Calculated properties

Task: estimate the r2SCAN result for the Sr2Sb2Te(101) surface in I4/mmm (film thickness 16.6 Å).
Answer: CBM depth below vacuum 2.55 eV